Computed values

C (space group R-3m), +0.8% biaxial strain in the (0001) plane by LDA => softest optical mode frequency at q = 0 (negative if unstable) 31.85 1/cm
magnesium cadmium zinc selenide (MgCd₂ZnSe₄) (space group Amm2), -3.6% axial strain in the [100] direction by GGA-PBEsol => softest optical mode frequency at q = 0 (negative if unstable) 30.46 1/cm
intermetallic W₄Ni₃ (space group Fmm2) by EAM (force field) (remark: doubtful: it relaxed to a cell whose proportions differ from the given one's by over 8%) => softest optical mode frequency at q = 0 (negative if unstable) 17.37 1/cm
cadmium magnesium oxide (CdMg₃O₄) (space group P-4m2) by MACE-MPA-0 (machine-learned potential) => softest optical mode frequency at q = 0 (negative if unstable) 85.33 1/cm
zinc-blende aluminum monophosphide (space group F-43m), +2.4% equibiaxial strain in (110), other strain components zero by SevenNet-l3i5+D3(BJ) (machine-learned potential) => softest optical mode frequency at q = 0 (negative if unstable) 379.9 1/cm
InGaSc2N4 (space group P3m1), on the lattice of InGaAl2N4 by r²SCAN => softest optical mode frequency at q = 0 (negative if unstable) 39.64 1/cm
intermetallic MnFe₂Co₂Ni₇ (space group Amm2) by SevenNet-0 (machine-learned potential) => softest optical mode frequency at q = 0 (negative if unstable) 76.96 1/cm
Pb2CGe (space group R3m) by PET-MAD-S 1.6 (machine-learned potential) => softest optical mode frequency at q = 0 (negative if unstable) 41.50 1/cm
D022 tantalum trialuminide (space group I4/mmm), -2% axial strain in the [001] direction by GGA-PBE => softest optical mode frequency at q = 0 (negative if unstable) 163.4 1/cm
NaBi (space group P4/mmm) by SevenNet-l3i5 (machine-learned potential) => softest optical mode frequency at q = 0 (negative if unstable) 76.40 1/cm
chalcopyrite lithium indium ditelluride, +4.5% equibiaxial strain in (001), other strain components zero by SevenNet-l3i5 (machine-learned potential) => softest optical mode frequency at q = 0 (negative if unstable) 44.32 1/cm
intermetallic NiRu (space group P4/mmm) by PET-OMat-S (machine-learned potential) => softest optical mode frequency at q = 0 (negative if unstable) 180.7 1/cm
SiO2 (space group P6422), +1.6% biaxial strain in the (0001) plane, other dimensions held by GGA-PBEsol => softest optical mode frequency at q = 0 (negative if unstable) 57.11 1/cm
Ge₃Si (space group R3m), biaxial ε∥ = +2.4%, (11-20) plane by GFN1-xTB (tight binding) => softest optical mode frequency at q = 0 (negative if unstable) 61.29 1/cm
intermetallic In₃Sn (space group Cmmm) by GGA-PBE => softest optical mode frequency at q = 0 (negative if unstable) 13.05 1/cm
HfGe₂SiO₈ (space group Immm) by PET-MAD-S 1.6 (machine-learned potential) => softest optical mode frequency at q = 0 (negative if unstable) -179.8 1/cm